Simulation summary

dissociative electron attachment to gas-phase ZnCl(NH$_2$) yielding Zn(NH$_2$)⁻ + Cl was studied in B2GP-PLYP-D3(BJ)//ωB97X-D3(BJ) (remark: not checked against measurements), where its thermochemical onset at 0 K equals 3.36 eV. dissociative electron attachment to gas-phase OsOF$_2$ yielding OsOF⁻ + F was studied in PBE0-D3(BJ)//ωB97X-D3(BJ) (remark: not checked against measurements), where its thermochemical onset at 0 K equals 2.10 eV. Within CCSD(T)//ωB97X-D3(BJ), the gas-phase ion-pair formation e⁻ + AlCpCl2 → AlCl2⁻ + Cp⁺ + e⁻ (remark: not checked against measurements) is found to have a thermochemical onset at 0 K of 9.47 eV. the gas-phase dissociative electron attachment e⁻ + InMe2(SiCl3) → InMe2⁻ + SiCl3 was studied in ωB97M-V//ωB97X-D3(BJ) (remark: not checked against measurements), where its thermochemical onset at 0 K equals 1.64 eV. the gas-phase ion-pair formation e⁻ + GaMe2(CF3) → GaMe(CF3)⁺ + CH3⁻ + e⁻ was studied in ωB97M-V//ωB97X-D3(BJ) (remark: not checked against measurements), where its thermochemical onset at 0 K equals 10.22 eV. Within PBE0-D3(BJ)//ωB97X-D3(BJ), dissociative electron attachment to gas-phase SnHBr$_2$ yielding SnHBr⁻ + Br (remark: not checked against measurements) is found to have a thermochemical onset at 0 K of 0.53 eV. Within B2GP-PLYP-D3(BJ)//ωB97X-D3(BJ), the gas-phase ion-pair formation e⁻ + NEtMe2 → (CH3)2NCHCH3⁺ + H⁻ + e⁻ (parent molecule: ethyldimethylamine) (remark: not checked against measurements) is found to have a thermochemical onset at 0 K of 8.33 eV. the gas-phase dissociative electron attachment e⁻ + MgMe(NH2) → Mg(NH2)⁻ + CH3 was studied in r²SCAN-D4//ωB97X-D3(BJ) (remark: not checked against measurements), where its thermochemical onset at 0 K equals 1.55 eV. dissociative electron attachment to gas-phase TaHCl yielding TaCl⁻ + H was studied in B2GP-PLYP-D3(BJ)//ωB97X-D3(BJ) (remark: not checked against measurements; includes a large, rough spin-orbit shift; a ground state's spin is unsure), where its thermochemical onset at 0 K equals 1.67 eV. the gas-phase ion-pair formation e⁻ + AlCl2(NiPr2) → AlCl2⁻ + NiPr2⁺ (rearranged) + e⁻ was studied in B2GP-PLYP-D3(BJ)//ωB97X-D3(BJ) (remark: not checked against measurements), where its thermochemical onset at 0 K equals 6.77 eV. the gas-phase ion-pair formation e⁻ + TiCp2Cl2 → TiCp2Cl⁺ + Cl⁻ + e⁻ was studied in ωB97M-V//ωB97X-D3(BJ) (remark: not checked against measurements), where its thermochemical onset at 0 K equals 6.27 eV. the gas-phase dissociative electron attachment e⁻ + TaMeCl3 → TaCl3 + CH3⁻ was studied in CCSD(T)//ωB97X-D3(BJ) (remark: not checked against measurements; a ground state's spin is unsure), where its thermochemical onset at 0 K equals 2.70 eV. Within ωB97M-V//ωB97X-D3(BJ), the gas-phase dissociative ionization e⁻ + ZrEtCl2 → ZrEtCl + Cl⁺ + 2 e⁻ (remark: not checked against measurements; a ground state's spin is unsure) is found to have a thermochemical onset at 0 K of 18.38 eV. ion-pair production in the gas phase (e + Fe(CO)$_3$(PH$_3$) → PH$_3$⁺ + Fe(CO)$_3$⁻ + e) was studied in PBE0-D3(BJ)//ωB97X-D3(BJ) (remark: not checked against measurements; a ground state's spin is unsure), where its thermochemical onset at 0 K equals 9.36 eV. dissociative electron attachment to gas-phase SiCl$_3$(OCH$_2$CF$_3$) yielding SiCl$_2$(OCH$_2$CF$_3$)⁻ + Cl was studied in B2GP-PLYP-D3(BJ)//ωB97X-D3(BJ) (remark: not checked against measurements), where its thermochemical onset at 0 K equals 1.82 eV. Within PBE0-D3(BJ)//ωB97X-D3(BJ), the gas-phase dissociative ionization e⁻ + Ru(dmpd)2 → Ru(dmpd)⁺ + dmpd + 2 e⁻ (dmpd: 2,4-dimethylpentadienyl) (remark: not checked against measurements) is found to have a thermochemical onset at 0 K of 10.14 eV. Within ωB97M-V//ωB97X-D3(BJ), the gas-phase dissociative ionization e⁻ + SiF3(OSiMe3) → SiF2(OSiMe3)⁺ (rearranged) + F + 2 e⁻ (remark: not checked against measurements) is found to have a thermochemical onset at 0 K of 12.87 eV. the gas-phase dissociative ionization e⁻ + Ir(Me-amd) → Ir⁺ + Me-amd + 2 e⁻ (Me-amd: N,N'-dimethylacetamidinato) was studied in B2GP-PLYP-D3(BJ)//ωB97X-D3(BJ) (remark: not checked against measurements; includes a large, rough spin-orbit shift; a ground state's spin is unsure), where its thermochemical onset at 0 K equals 12.10 eV. Within ωB97M-V//ωB97X-D3(BJ), dissociative electron attachment to gas-phase NHBr yielding NH⁻ + Br (remark: not checked against measurements) is found to have a thermochemical onset at 0 K of 1.78 eV. Within B2GP-PLYP-D3(BJ)//ωB97X-D3(BJ), dissociative electron attachment to gas-phase V(O)H$_3$ yielding V(O)H$_2$⁻ + H (remark: not checked against measurements) is found to have a thermochemical onset at 0 K of 0.60 eV. the gas-phase dissociative electron attachment e⁻ + nHexNH2 → CH3CH2CH2CH2CH2 + CH2NH2⁻ (parent molecule: hexylamine) was studied in ωB97M-V//ωB97X-D3(BJ) (remark: not checked against measurements), where its thermochemical onset at 0 K equals 3.99 eV. Within PBE0-D3(BJ)//ωB97X-D3(BJ), the gas-phase ion-pair formation e⁻ + GeMe(OMe)3 → GeMe(OMe)2⁺ + OCH3⁻ + e⁻ (remark: not checked against measurements) is found to have a thermochemical onset at 0 K of 8.96 eV. Within B2GP-PLYP-D3(BJ)//ωB97X-D3(BJ), the gas-phase EI fragmentation pathway Mo(NH$_2$)$_4$ + e⁻ → [Mo(NH$_2$)$_3$]⁺ + NH$_2$ + 2e⁻ (remark: not checked against measurements) is found to have a thermochemical onset at 0 K of 9.66 eV. the gas-phase dissociative electron attachment e⁻ + GaH2Et → GaHEt + H⁻ was studied in CCSD(T)//ωB97X-D3(BJ) (remark: not checked against measurements), where its thermochemical onset at 0 K equals 2.71 eV. Within CCSD(T)//ωB97X-D3(BJ), the gas-phase dissociative ionization e⁻ + Ru(CO)2(NH3) → Ru(CO)(NH3) + CO⁺ + 2 e⁻ (remark: not checked against measurements) is found to have a thermochemical onset at 0 K of 16.12 eV. the gas-phase dissociative electron attachment e⁻ + AlMe2(OH2) → AlMe(OH2)⁻ (as loosely held pieces) + CH3 was studied in r²SCAN-D4//ωB97X-D3(BJ) (remark: not checked against measurements), where its thermochemical onset at 0 K equals 2.04 eV. the gas-phase dissociative ionization e⁻ + Y(SMe)3 → Y(SMe)2 + SMe⁺ + 2 e⁻ was studied in PBE0-D3(BJ)//ωB97X-D3(BJ) (remark: not checked against measurements), where its thermochemical onset at 0 K equals 12.92 eV. dissociative electron attachment to gas-phase AsO$_2$F yielding F⁻ and AsO$_2$ was studied in CCSD(T)//ωB97X-D3(BJ) (remark: not checked against measurements), where its thermochemical onset at 0 K equals 0.61 eV. Within PBE0-D3(BJ)//ωB97X-D3(BJ), the gas-phase dissociative ionization e⁻ + AsOF3 → AsF3 + O⁺ + 2 e⁻ (remark: not checked against measurements) is found to have a thermochemical onset at 0 K of 16.50 eV. Within B2GP-PLYP-D3(BJ)//ωB97X-D3(BJ), the gas-phase dissociative ionization e⁻ + PH2(OtBu) → PH(OtBu)⁺ + H + 2 e⁻ (remark: not checked against measurements) is found to have a thermochemical onset at 0 K of 10.47 eV. Within ωB97M-V//ωB97X-D3(BJ), the gas-phase dissociative electron attachment e⁻ + OsS2 → OsS⁻ + S (remark: not checked against measurements) is found to have a thermochemical onset at 0 K of 2.45 eV. the gas-phase dissociative electron attachment e⁻ + i-C3F7CN → CF3CF(CF2)CN + F⁻ (parent molecule: heptafluoroisobutyronitrile) was studied in B2GP-PLYP-D3(BJ)//ωB97X-D3(BJ) (remark: not checked against measurements), where its thermochemical onset at 0 K equals 1.82 eV.